Computed values

r2SCAN+rVV10 predicts that the (100) face of Ba2Mg2P3 [C2/m] (Ba termination above P) has a γ_surf of 0.76 J/m².
r²SCAN gives the (10-10) surface of NiCoAsO6 [P-31c] (ending in CoO2 (out of CoAsO4) over AsO2 (out of CoAsO4) and Ni2O4) a γ_surf of 1.46 J/m².
r²SCAN predicts that the (10-10) face of stillwellite-type CaBPO5 (O (out of CaO) termination above O, P, Ca (out of CaO) and O) has a γ_surf of 0.73 J/m².
r2SCAN+rVV10 predicts that the (10-11) surface of Pr3TiSb5 [P63/mcm] (ending in half a plane of PrSb over Sb) has a γ_surf of 0.99 J/m².
r²SCAN gives the (100) face of Sr2CuFeO3S [P4/nmm] (Sr2CuFeO3S termination above Sr2CuFeO3S) a γ_surf of 0.96 J/m².
r²SCAN predicts that the (01-1) surface of ZnP4O11 [P-1] (ending in O (out of 3 O) over 2 O (out of 3 O) and O) has a γ_surf of 0.66 J/m².
r²SCAN gives the (001) face of HoBi2O4Br [P4/mmm] (half a layer of Br termination above Bi) a γ_surf of 0.36 J/m².
r²SCAN predicts that the (10-11) face of C14 HfFe2 (half a layer of Fe termination above 2 Fe) has a γ_surf of 2.66 J/m².
r²SCAN predicts that the (010) face of RhPS [Pca21] (S termination above Rh) has a γ_surf of 0.90 J/m².
r2SCAN+rVV10 gives the (100) face of C24H18CuN2O8 [P-1] (H (out of C2H2) termination above O, C, 2 H (out of CH2), half a layer of C, C (out of CH2), O, C2H (out of C2H2) and C2O) a γ_surf of 0.12 J/m².
r²SCAN predicts that the (10-11) face of Ti8C5 [R-3m] (half a layer of C termination above 4 Ti) has a γ_surf of 3.13 J/m².
r²SCAN predicts that the (0001) face of BaSrZn2Sn2 [P-3m1] (half a layer of Ba termination above ZnSn) has a γ_surf of 0.76 J/m².
r²SCAN predicts that the (20-1) face of Ni2CoSe4 [C2/m] (Se termination above Ni) has a γ_surf of 0.31 J/m².
r2SCAN+rVV10 predicts that the (1-11) surface of Au2SnF8 [P-1] (ending in F over F and AuF) has a γ_surf of 0.54 J/m².
r²SCAN predicts that the (103) face of BaMn2As2 [I4/mmm] (Mn termination above As) has a γ_surf of 0.64 J/m².
r²SCAN gives the (111) face of pyrite-type PbO2 (3 O termination above Pb4O2) a γ_surf of 0.87 J/m².
r²SCAN gives the (001) face of NbSiP [P4/nmm] (P termination above Nb) a γ_surf of 1.18 J/m².
r²SCAN gives the (01-15) face of Ti4CN3 [R-3m] (half a layer of N termination above Ti, N, Ti and C) a γ_surf of 1.99 J/m².
r²SCAN predicts that the (10-10) surface of LaCo3Ga2 [P6/mmm] (ending in half a plane of Co over Co) has a γ_surf of 1.50 J/m².
r2SCAN+rVV10 predicts that the (111) face of SrBiSe2F [P4/nmm] (half a layer of F termination above Se) has a γ_surf of 0.58 J/m².
r²SCAN gives the (111) face of Ba2CaOsO6 [Fm-3m] (half a layer of Ca termination above Ba) a γ_surf of 1.13 J/m².
r²SCAN gives the (131) face of Ca3Ir2C [C2/c] (Ca3IrC termination above Ir) a γ_surf of 0.98 J/m².
r2SCAN+U predicts that the (101) face of K2NaMnO4 [Fddd] (K termination above Na) has a γ_surf of 0.41 J/m².
r²SCAN gives the (001) surface of YZnAsO [P4/nmm] (ending in half a plane of Zn over As) a γ_surf of 1.25 J/m².
r²SCAN gives the (100) face of marcasite FeS2 [Pnnm] (S termination above Fe) a γ_surf of 1.77 J/m².
r²SCAN predicts that the (101) face of La5Si3 [I4/mcm] (half a layer of La termination above La and Si) has a γ_surf of 0.90 J/m².
r²SCAN gives the (110) face of In2Nb3F9 [C2/m] (InF termination above F) a γ_surf of 0.13 J/m².
r²SCAN predicts that the (110) face of trirutile ZnTa2O6 (2 O termination above O) has a γ_surf of 1.05 J/m².
r2SCAN+rVV10 predicts that the (100) face of Mn3Sb4(N2H4)2(OH)2S8 [P-1] (SbH2S termination above H) has a γ_surf of 0.24 J/m².
r2SCAN+U predicts that the (001) surface of LuV2O6 [P-1] (ending in O over O and V) has a γ_surf of 0.89 J/m².
r²SCAN gives the (111) face of antifluorite Mg2Ge [Fm-3m] (Mg termination above Ge) a γ_surf of 0.65 J/m².
r²SCAN gives the (100) surface of Al2MoO6 [P42/mnm] (ending in 3 O over Al2Mo) a γ_surf of 1.27 J/m².